Q: What does transition-state theory on rev-vdW-DF2//r²SCAN+rVV10 give for the reaction HfCl4 → HfCl3* + Cl* (dissociative adsorption) on β-Ga2O3(010), bare (cell cross-section 1.37 nm² parallel to the surface) (remark: r2SCAN+rVV10 missed its lab check on barriers)?
A: The log10 of the rate constant of crossing the barrier in s⁻¹ (from the adsorbed state, 100 °C) is 10.0, the log10 of the rate constant of crossing the barrier in s⁻¹ (from the adsorbed state, 200 °C) is 10.5, the log10 of the rate constant of crossing the barrier in s⁻¹ (from the adsorbed state, 300 °C) is 10.8 and the log10 of the rate constant of crossing the barrier in s⁻¹ (from the adsorbed state, 400 °C) is 11.1.

Task: estimate the HSE06 result for an interstitial Ni atom (Ni_i) in monoclinic HfO2 (#14) (charge -1, spin 1/2, about C1 symmetry, nucleus: Hf with 7 O at 2.04 to 2.29 Å, 4.24 Å from the atom with the most spin) (remark: hardly checked against measurements for such a metal; this charge is never the stable one; the orbital term is left out, and may be large; the isotropic part lacks core polarization).
Answer: isotropic ¹⁷⁷Hf hyperfine coupling a 41.6 MHz and axial ¹⁷⁷Hf hyperfine coupling b (A∥ = a + 2b) 1.07 MHz